Computed values

Formula	Symmetry	Case	measured	Functional	Remark	Result
rhombohedral Pb3Si2GeCl18	R32	-	-	HSE06@PBE	-	calculated band gap 3.22 eV
Sn5Si3	P-43m	-	-	SevenNet-l3i5 (machine-learned potential)	-	volume 29.6 Å³/atom
monoclinic HfSiC2	Cm	substitutional Nb impurity at the Hf site (Nb_Hf) (site 1 of 2), -1.5% biaxial strain in the (11-20) plane (indexed on the ordered cell), 1 in 8	-	GGA-PBE	-	net spin moment of the cell 1 μB; largest spin moment on one atom 0.082 μB
C	-	Li substituting for C in a sheet, 1 in 32	-	GGA-PBE	-	lattice constant a 2.476 Å; height between the outermost atoms 1.625 Å; mean distance from the doped site to its 3 nearest neighbours 2.059 Å; change in area per atom 0.637 %
triclinic ordered Cd0.5Zn0.5Te	P1	-	-	r2SCAN meta-GGA	-	lattice constant a 4.460 Å; lattice constant b 7.741 Å; lattice constant c 7.792 Å
tetragonal magnesium tungsten oxide (MgWO4)	I4_1/amd	(110) surface, 7.1 Å slab	-	PBE0@PBE	-	electron affinity 2.51 eV
YAlO3	R32	Zr substituting for Y, 1 in 8	-	r2SCAN meta-GGA	-	lattice constant a 5.338 Å; lattice constant c 13.70 Å; mean distance from the doped site to its 6 nearest neighbours 2.178 Å; change in volume per atom -0.780 %
Ga2AlAs3	Imm2	Fe substituting for Ga, 1 in 10	-	GGA-PBEsol	doubtful: the moment doesn't fit the electron count, so bands are partly filled on this k-mesh	net spin moment of the cell 4.539 μB; largest spin moment on one atom 3.089 μB
Ga6P3As2Sb	P3m1	Fe substituting for Ga (next to 3 As and 1 P), 16.7% Fe	-	GGA-PBE	doubtful: the moment doesn't fit the electron count, so bands are partly filled on this k-mesh	net spin moment of the cell 3.326 μB; largest spin moment on one atom 2.806 μB
cubic cesium hexafluorogermanate (Cs2GeF6)	Fm-3m	(110) surface, 13.0 Å slab	-	PBE0@PBE	-	calculated band gap 8.87 eV
trigonal Mn2SrAs2	P-3m1	(11-20) surface, 7.9 Å slab	-	r2SCAN meta-GGA	not the ground state; doubtful	work function 3.36 eV
4H-silicon carbide	P6_3mc	substitutional Bi impurity at the Si site (Bi_Si) (site 2 of 2), sublattice concentration 1/16	-	GGA-PBE	-	substitution energy 6.49 eV
KF	Fm-3m	(001) surface, 10.6 Å film	bulk KF (rock salt, Fm-3m): band gap = 10.8 eV (mostly low-temperature values)	GGA-PBEsol	-	calculated smallest direct gap 5.293 eV
cubic vanadium monoboride (VB)	Fm-3m	-	-	DFT-LDA	-	density of states within about 0.2 eV of the Fermi level 0.281 states/eV per atom; mean Fermi velocity 4.291 10⁵ m/s
Ga2TeS2	P1	-	-	GGA-PBE	-	hole mass (harmonic mean over directions) 0.946 m_e; shear modulus (Hill average) 16.29 GPa; Young's modulus (Hill average) 40.67 GPa; highest zone-centre vibration of the computed cell 366.9 cm⁻¹; energy of mixing from Ga2S3 and Ga2Te3 in the Cc structure 28.54 meV/atom; Poisson's ratio (Hill average) 0.248
tetragonal MoGeSi	I4mm	(110) surface, 9.2 Å slab	-	GGA-PBEsol	-	mean distance to the nearest neighbour 2.554 Å; distance between the film's outermost nuclei 7.086 Å; shortest distance between two atoms 2.502 Å